Task: estimate the PBEsol result for InAl3O6 (Cm) (-2.25% biaxial strain in the (100) plane).
Answer: longest Al bond length in the first coordination shell 2.032 angstrom and out-of-plane strain normal to (100) 2.678 %